SnO (Pmn21) | LDA (VWN) | electron effective mass 0.35 electron masses
indium monosulfide (C2/m, monoclinic) | WC | electron effective mass 0.26 electron masses; vs experiment: InS (orthorhombic, Pnnm): electron mass 0.4 m_e
ordered Zn2Sn0.5Si0.5O4 (I-4, tetragonal), constrained to the Zn4GeSiO8 lattice | PBE | electron effective mass 0.27 electron masses
O6 Pb1 Si1 Sn1 (P2, monoclinic) | LDA | electron effective mass 0.51 electron masses
Mg2HgSTe2 (P3m1) | RPBE | electron effective mass 0.10 electron masses
Pb1 S2 Sn4 Te3 (I4mm, tetragonal) | r²SCAN (remark: doubtful: the gap is so narrow that the bands may be inverted) | electron effective mass 0.23 electron masses
Al2 Ga1 N2 P1 (P2_1, monoclinic), under uniaxial strain of +2% in the [100] direction | PBEsol+D3 | electron effective mass 0.40 electron masses
hexagonal boron nitride, ε_biax = +2% in the (0001) plane, all other strains zero | r²SCAN | electron effective mass 0.54 electron masses
Al2Zr2O7 (C2/m) | r²SCAN | electron effective mass 1.27 electron masses
Ge1 Rb2 Se3 (C2/m, monoclinic) | PBE | electron effective mass 0.96 electron masses
Bi1 O6 Sn2 Ta1 (Amm2, orthorhombic) | r2SCAN+rVV10 (remark: doubtful) | electron effective mass 0.96 electron masses
Ba4TiSnO8 (C2/m) | PBEsol (remark: doubtful) | electron effective mass 2.14 electron masses
MgSnO3 (C2/m) | PBE | electron effective mass 0.28 electron masses
wurtzite aluminum nitride (P6_3mc, hexagonal), (10-10)-plane biaxial strain: +0.5% | PBE | electron effective mass 0.29 electron masses
O2 Sn1 Zn1 (P4mm, tetragonal) | LDA (remark: doubtful) | electron effective mass 0.34 electron masses
CdZnCl4, sheet, +3.6% biaxial strain in its plane | PBE | electron effective mass 0.46 electron masses